Computed values

bare amorphous InGaZnO4, surface Ga atom (bonded to 3 O, and to Cl of the adsorbate; 1.1 Å below the adsorbate-free surface's top heavy atom) beside reacted SiCl4 (split into Cl3Si (on O and Zn) and Cl (on Ga)), coverage 0.86 per nm²; r²SCAN ΔSCF on r²SCAN+rVV10 geometries (remark: its lab check passed, but had no case like this; one small patch, and a learned potential made the glass; its calibration, in a metal, may not carry over; other products may be lower); core-level Ga 2p3/2 binding energy (from the vacuum level of the adsorbate-free surface, calibrated to one measured line): 1123.68 eV